Simulation summary

monoclinic In6S7 in P2_1/m, No. 11 | r²SCAN with spin–orbit coupling (remark: The undoped crystal's own electrons and holes change the coefficient by 10 μV/K or more up to 10¹⁸ per cm³ at 600 K and up to 10¹⁹ at 900 K, and the second set's often at heavier doping and lower temperature too. Those values, of which some even have their sign reversed, hang on the gap, and on giving electrons and holes the same relaxation time. r2SCAN usually makes a gap too narrow. HSE06 gives these bands a gap of 0.81 eV) | electrical conductivity divided by relaxation time (undoped, third-best conducting axis, 300 K): 0.00010 ×10¹⁸ per Ω m s | electrical conductivity divided by relaxation time (undoped, third-best conducting axis, 600 K): 0.027 ×10¹⁸ per Ω m s | electrical conductivity divided by relaxation time (undoped, third-best conducting axis, 900 K): 0.22 ×10¹⁸ per Ω m s
orthorhombic SrY2GeN4 in Cmcm, No. 63 | r2SCAN (remark: has imaginary modes; without LO-TO splitting) | highest phonon wavenumber at q = 0 (without LO–TO splitting): 810 1/cm